{"compound": "Co2RuInC", "space_group": "P4/mmm", "method": "DFT-r2SCAN", "Co–C nearest-neighbor distance [Å]": 1.94, "Ru–C nearest-neighbor distance [Å]": 2.01, "Ru–In nearest-neighbor distance [Å]": 2.74}